HSE06 on r2SCAN+rVV10 geometries gives Zr substituting for Hf at the 180° domain wall on (100) in ferroelectric orthorhombic (Pca2_1) Hf₀.₅Zr₀.₅O₂ (with the tetragonal pattern reversed and the polar layers in register, cations ordered in planes that alternate along c, charge 0, defect at (0, 0, 0) of the non-polar parent's cell, one defect per 51 Å² of wall) (remark: not checked against measurements) a binding energy to the wall (positive if they attract) of 0.027 eV and a size of its energy difference between the two domains of 0.001 eV.